Formula & Space group & Method & Remark & Result & expt. \\
\hline
BaCl$_{8}$Pb$_{3}$ & Pm, no. 6 & r²SCAN+rVV10 & - & ΔE$_{f}$ -1.85 eV/atom & - \\
EuTe$_{2}$ (europium ditelluride) & P4/nmm, no. 129 & r²SCAN+rVV10 & the magnetic order is undecided & max. atomic moment 6.67 μB; saturation magnetization 0.81 T; unsigned degree of spin polarisation at E$_{F}$ 77 %; energy change from FM to the most stable non-FM ordering 0.0 meV per magnetic atom & - \\
AlCoIr$_{2}$ & Fm-3m, no. 225 & r2SCAN & - & magnetic moment 0.68 Bohr magnetons per atom & - \\
PbI$_{2}$ (plumbous iodide) & Pmmn, no. 59 & r²SCAN+rVV10 & - & mass per unit volume 5.92 g/cc; E$_{hull}$ (compound itself excluded from the hull) 43 meV/atom; atomization energy per atom 2.69 eV/atom & PbI2 (2H, P-3m1): density = 6.16 g/cm³; PbI2 (P-3m1): cohesive energy = 139.7 kcal/mol \\
Ba$_{8}$HfO$_{24}$Sn$_{7}$ & P4/mmm, no. 123 & r2SCAN & - & hole effective mass in the heaviest direction 2.29 m_0; energy separation to the next band at the valence band maximum 0.00 eV; minimum energy separation to the next conduction band for states near the CBM 2.10 eV; minimum energy spacing between the highest and second-highest valence bands near the band edge 0.00 eV; splitting between the spin-up and spin-down conduction band minima 0.00 eV; depth of the highest opposite-spin valence state below the valence band maximum 0.00 eV & - \\
PPd$_{5}$Sn & P4/mmm, no. 123 & PBEsol & - & bulk resistivity at room temperature 18.7 μΩ-cm & - \\
Li2Ni5FeO8 & Cmmm & r²SCAN+U, harmonic & - & lowest q = 0 optical phonon wavenumber at the r2SCAN+U level (negative for an unstable mode) 176 1/cm; max. phonon frequency at q = 0 (r2SCAN+U, without NAC) 568 1/cm; r2SCAN+U frequency of the lowest cell-doubling zone-boundary phonon (imaginary modes listed as negative) 105 1/cm; wavenumber of the largest imaginary mode at the r²SCAN+U level (written as negative, 0 if absent) 0 1/cm; maximum phonon frequency (r2SCAN+U) 577 1/cm; average phonon frequency (r2SCAN+U) 334 1/cm & - \\
Th3CO & P3m1 & r2SCAN & - & solar absorptivity of a planar surface 40 %; localised surface plasmon Q factor (−ε$_{1}$/ε$_{2}$) for 450 nm light 0.23; spectral reflectance at 450 nm 46 %; ΔR between polarizations at 450 nm 7 points & - \\